{"formula": "ZnCdO2", "sg": "#123", "case": "neutral O vacancy (next to 4 Cd and 2 Zn), 32-atom cell, from the pure elements", "xc": "MACE-MPA-0 (machine-learned potential)", "E_f [eV]": 3.33}
{"formula": "phenacite-type germanium(IV) nitride", "case": "neutral N vacancy (site 1 of 2), 28-atom cell, Ge-rich", "xc": "DFT-PBEsol", "E_f [eV]": 2.35}
{"formula": "AlBAs2", "sg": "P-4m2", "case": "neutral As-on-Al antisite, 32-atom cell, from the pure elements", "xc": "DFT-PBE", "E_f [eV]": 2.27}
{"formula": "Al4CuPt", "sg": "#97", "case": "neutral antisite Cu on the Al sublattice, 24-atom cell, from the pure elements", "xc": "PET-OMAD-S (machine-learned potential)", "E_f [eV]": 0.58}
{"formula": "In2AlP3", "sg": "P3m1", "case": "neutral In interstitial, 24-atom cell, from the pure elements", "xc": "PET-OMat-S (machine-learned potential)", "E_f [eV]": 3.36}
{"formula": "1T-niobium disulphide", "sg": "#164", "case": "neutral S vacancy, under +1% of biaxial strain in the (0001) plane, 27-atom cell, Nb-rich", "xc": "PET-OMat-S (machine-learned potential)", "remark": "doubtful: it includes the strain energy of another functional's geometry", "E_f [eV]": 0.20}
{"formula": "Ti2SiGe", "sg": "#12", "case": "neutral Ti vacancy, 32-atom cell, from the pure elements", "xc": "PET-OMAD-S (machine-learned potential)", "E_f [eV]": 1.71}
{"formula": "AlIn3NP3", "sg": "#38", "case": "neutral In vacancy (next to 2 N and 2 P), 32-atom cell, from the pure elements", "xc": "PET-OMat-S (machine-learned potential)", "E_f [eV]": 4.26}
{"formula": "Sn3GeO8", "sg": "#47", "case": "neutral H interstitial defect, 24-atom cell, from the pure elements", "xc": "DFT-PBEsol", "E_f [eV]": 0.26}
{"formula": "Ba2MnO3", "sg": "C2/c", "case": "neutral Ba vacancy (site 1 of 2), 24-atom cell, from the pure elements", "xc": "DFT-PBE", "remark": "not the ground state", "E_f [eV]": 2.39}
{"formula": "In2AlGaO6", "sg": "R3", "case": "neutral Al vacancy, 40-atom cell, from the pure elements", "xc": "SevenNet-0 (machine-learned potential)", "E_f [eV]": 11.04}
{"formula": "ThRhAl", "sg": "P31m", "case": "neutral Rh vacancy (next to 6 Al and 3 Th), 27-atom cell, from the pure elements", "xc": "DFT-PBEsol", "E_f [eV]": 3.43}
{"formula": "Pt5S2Se8", "sg": "#1", "case": "neutral S vacancy (site 1 of 2), 30-atom cell, from the pure elements", "xc": "rVV10", "E_f [eV]": 1.83}
{"formula": "In2ZnGeO6", "sg": "#148", "case": "neutral antisite In on the Zn sublattice, 40-atom cell, from the pure elements", "xc": "DFT-PBE", "E_f [eV]": 0.49}
{"formula": "GaIn2Sb3", "sg": "#156", "case": "neutral In vacancy (site 2 of 2), 24-atom cell, from the pure elements", "xc": "PET-OMat-S (machine-learned potential)", "E_f [eV]": 2.11}
{"formula": "lead(II) bromide", "sg": "#156", "case": "neutral Br vacancy (site 2 of 6), 36-atom cell, Br-rich", "xc": "rVV10", "E_f [eV]": 3.02}